DFT-r2SCAN predicts that NbPN3 [Amm2] has an absorption cross section per particle volume (C_abs/V) for a small sphere immersed in water, 400 to 700 nm of 8.6 μm²/μm³ and an absorption cross section per particle volume (C_abs/V) for a small sphere immersed in water, 700 to 1350 nm of 3.9 μm²/μm³. r2SCAN+rVV10 gives BaTeSe [Imm2] an absorption cross section per particle volume (C_abs/V) for a small sphere immersed in water, 400 to 700 nm of 14 μm²/μm³ and an absorption cross section per particle volume (C_abs/V) for a small sphere immersed in water, 700 to 1350 nm of 5.7 μm²/μm³. r2SCAN+rVV10 gives Y3Te2S [I4/mmm] an absorption cross section per particle volume (C_abs/V) for a small sphere immersed in water, 400 to 700 nm of 29 μm²/μm³ and an absorption cross section per particle volume (C_abs/V) for a small sphere immersed in water, 700 to 1350 nm of 9.2 μm²/μm³. DFT-r2SCAN gives Ba2Ni2In3 [C2/m] an absorption cross section per particle volume (C_abs/V) for a small sphere immersed in water, 400 to 700 nm of 21 μm²/μm³ and an absorption cross section per particle volume (C_abs/V) for a small sphere immersed in water, 700 to 1350 nm of 7.1 μm²/μm³.